Compound & Space group & System & Theory & Remark & ΔHf [eV atom⁻¹] \\
\hline
tetragonal YMnGe (yttrium manganese germanide) & P4/nmm & - & DFT (r2SCAN) & doubtful & -0.70 \\
hexagonal CsVCl3 & P63/mmc & - & hybrid DFT (HSE06) & not the ground state & -2.04 \\
LiYS2 & I41/amd & - & DFT-PBEsol & - & -1.91 \\
orthorhombic Ti5VGa6 intermetallic & Immm & - & hybrid DFT (HSE06) & doubtful: it includes the strain energy of another functional's geometry & -0.51 \\
monoclinic Zr2NbTe6 (zirconium niobium telluride) & C2/m & - & HSE06+D3(BJ) & doubtful: it includes the strain energy of another functional's geometry & -0.79 \\
orthorhombic NaLiTe (sodium lithium telluride) & Pnma & - & DFT (r2SCAN) & - & -1.19 \\
tetragonal Ni2CuIn intermetallic & I-4m2 & - & BLYP & doubtful: it includes the strain energy of another functional's geometry & 0.08 \\
Sr2SeBr2 & R-3m & sheet, 1 layer & DFT (r2SCAN) & doubtful: it includes the strain energy of another functional's geometry & -2.45 \\